* HF on CsCl-type RuSi(110) terminated by both Ru and Si: rev-vdW-DF2 length of the F–H bond in the adsorbed state 0.95 Å
* HF/RhAl(110) with mixed Al/Rh termination: rev-vdW-DF2 length of the F–H bond in the adsorbed state 0.95 Å